In3Ir2Ag in P4/mmm
functional: MS-PBEl
formation energy from the elements: 0.01 eV per atom

tetragonal Sc2AgSi2 (scandium silver silicide) in #127
functional: MS0
formation energy from the elements: -0.61 eV per atom

Sn3GeRuP4 in P1
functional: PET-MAD-S 1.6 (machine-learned potential)
formation energy from the elements: -0.21 eV per atom

half-Heusler GaPtTa
functional: MS2
formation energy from the elements: -0.58 eV per atom

cubic CsRbZnSe (cesium rubidium zinc selenide) in #216
functional: PBEsol+D3(BJ)
formation energy from the elements: -0.53 eV per atom

triclinic In2IClBr4 in #1
functional: optB88-vdW
remark: doubtful: it includes the strain energy of another functional's geometry
formation energy from the elements: -1.10 eV per atom

hexagonal Ta-In compound Ta3In in #194
functional: HSE06 hybrid DFT
formation energy from the elements: 0.12 eV per atom

orthorhombic Rb3AuBr2 (rubidium gold bromide) in #71
functional: BLYP
remark: doubtful: it includes the strain energy of another functional's geometry
formation energy from the elements: -1.47 eV per atom